Computed values

crystal; case; theory; remark; total electron-impact ionization cross section Q_ion(10 eV) [Å²]; total electron-impact ionization cross section Q_ion(12 eV) [Å²]; total electron-impact ionization cross section Q_ion(15 eV) [Å²]; total electron-impact ionization cross section Q_ion(20 eV) [Å²]; total electron-impact ionization cross section Q_ion(30 eV) [Å²]; total electron-impact ionization cross section Q_ion(50 eV) [Å²]
gaseous SeO(OH); name: hydroxooxoselenium; binary-encounter-Bethe (BEB) theory on Hartree-Fock orbitals with an ωB97M-V threshold; not checked against measurements; 0.0549; 0.230; 0.666; 1.82; 3.79; 5.64